Computed values

- LaCrO3 (space group R-3c), Ba substituting for La, 1 in 8: r2SCAN (remark: doubtful) net spin moment of the cell 0.000 μB, largest spin moment on one atom 2.661 μB
- BaCa2Ti2H14 (space group I4/mmm), neutral H vacancy (4-fold site), 38-atom cell: PBEsol net spin moment of the cell 1 μB, largest spin moment on one atom 0.225 μB
- NbTiLaO6 (space group #5), F_O center (site 2 of 6), 1 in 24: r2SCAN+D3(BJ)-ATM net spin moment of the cell 1 μB, largest spin moment on one atom 0.481 μB
- C3N (space group #65), C_N^0 center, 32-atom cell: LDA (remark: doubtful) net spin moment of the cell 0.000 μB
- V2SrO6 (space group #12), K_Sr center, 1 in 6: r2SCAN net spin moment of the cell 1 μB, largest spin moment on one atom 0.201 μB
- MgCa2BaSe4 (space group #63), As_Se center (next to 4 Ca), 1 in 16: PBEsol net spin moment of the cell 1 μB, largest spin moment on one atom 0.499 μB
- tetragonal In2S3, Sb_S center (site 1 of 3), 1 in 24: r2SCAN (remark: doubtful) net spin moment of the cell 0.333 μB, largest spin moment on one atom 0.110 μB
- hexagonal LiO (space group P63/mmc), Be substituting for Li (site 2 of 2), 1 in 16: PBEsol net spin moment of the cell 1 μB, largest spin moment on one atom 0.353 μB
- AlMn (space group #221), Ta_Al center, 1 in 16: optB88-vdW (remark: doubtful) net spin moment of the cell 28.69 μB
- CoFe3Nb2 (space group #166), Ni_Fe center, 1 in 12: r2SCAN (remark: doubtful) net spin moment of the cell 34.14 μB
- Al2GaN3 (space group #157), V_Al^0 center (site 2 of 2), 36-atom cell: r2SCAN (remark: doubtful: two programs disagree under PBEsol) net spin moment of the cell 3 μB
- SrPS3 (space group #14), Sn_P center, 12.5% Sn: r2SCAN net spin moment of the cell 1 μB, largest spin moment on one atom 0.104 μB
- KHS (space group Cmcm), P substituting for S, 1 in 8: r2SCAN net spin moment of the cell 1.001 μB, largest spin moment on one atom 0.360 μB
- Sr3IrO6 (space group P21/c), neutral Sr vacancy (8-fold site), 40-atom cell: SOGGA (remark: not the ground state; doubtful: the moment doesn't fit the electron count, so bands are partly filled on this k-mesh) net spin moment of the cell 2.499 μB, largest spin moment on one atom 1.105 μB
- Cd7S2Te5 (space group #160), V_Cd^0 center (site 3 of 7), 42-atom cell: r2SCAN (remark: doubtful) net spin moment of the cell 0.232 μB, largest spin moment on one atom 0.091 μB
- Al3Ga4As7 (space group #1), Pb_Al center (site 2 of 2), 1 in 6: LDA (remark: doubtful: the moment doesn't fit the electron count, so bands are partly filled on this k-mesh) net spin moment of the cell 0.636 μB, largest spin moment on one atom 0.058 μB
- VNaO2F2 (space group #4), Pb_Na center, 1 in 4: PBEsol net spin moment of the cell 1 μB, largest spin moment on one atom 0.281 μB
- FeSi2 (space group Cmce), Li substituting for Fe (site 1 of 2), 1 in 8: r2SCAN net spin moment of the cell 1 μB, largest spin moment on one atom 0.367 μB
- WHfMn2O8 (space group #65), N_O center (next to 2 Mn and 1 W), 1 in 16: r2SCAN (remark: not the ground state) net spin moment of the cell 15 μB, largest spin moment on one atom 3.617 μB
- In2Ga2S3Te (space group P3m1), neutral In vacancy (site 1 of 2), 32-atom cell: rVV10 (remark: doubtful) net spin moment of the cell 0.327 μB, largest spin moment on one atom 0.032 μB
- CuBC4N4 (space group #215), Hg_Cu center, 1 in 4: r2SCAN+D4 net spin moment of the cell 1 μB, largest spin moment on one atom 0.471 μB
- In2GaAl3N6 (space group Pm), Si substituting for N (site 2 of 6), 16.7% Si: MGGAC (remark: doubtful) net spin moment of the cell 0.243 μB, largest spin moment on one atom 0.070 μB
- GaS (space group #166), Zr_Ga center, 1 in 14: LDA net spin moment of the cell 0.948 μB, largest spin moment on one atom 0.421 μB
- Mo2V2S3Se5 (space group Pm), Bi substituting for V (site 2 of 2), 1 in 4: BEEF-vdW (remark: doubtful) net spin moment of the cell 0.977 μB
- LuKO2 (space group #194), V_Lu^0 center, 32-atom cell: PBEsol+SOC (remark: doubtful: the moment doesn't fit the electron count, so bands are partly filled on this k-mesh) net spin moment of the cell 2.84 μB, largest spin moment on one atom 0.344 μB, largest orbital moment on one atom, in size 0.058 μB
- CsH6AsC2Se2 (space group #15), V_Cs^0 center, 48-atom cell: DD-RSH-CAM net spin moment of the cell 1 μB
- LiCaAlN2 (space group P21/c), Ag substituting for Ca, 1 in 8: r2SCAN net spin moment of the cell 1 μB, largest spin moment on one atom 0.210 μB
- α-cristobalite GeO2 (space group P41212), Cd substituting for Ge, 6.25% Cd: PBEsol net spin moment of the cell 2 μB, largest spin moment on one atom 0.350 μB
- Bi2Ca15Sr3Te16 (space group #1), far pair: r2SCAN net spin moment of the cell 2 μB, largest spin moment on one atom 0.465 μB
- ZnCuP2O7 (space group #5), Cu_i^0 center, 33-atom cell: PBEsol+U net spin moment of the cell 2 μB, largest spin moment on one atom 0.699 μB
- BiRhBaO6 (space group #149), Ba_i^0 center, 27-atom cell: r2SCAN net spin moment of the cell 4 μB, largest spin moment on one atom 0.710 μB
- HZn2BO4 (space group #4), Si_B center, 25% Si: r2SCAN+D4 net spin moment of the cell 1 μB, largest spin moment on one atom 0.109 μB